Calculated properties

r2SCAN+U gives Sr2CoMoO6 in P21/c an average spin moment per Co atom including induced moments of 3 μB.
r2SCAN+U predicts that BaFeF6 in I4/mmm has an average spin moment per Fe atom including induced moments of 4 μB.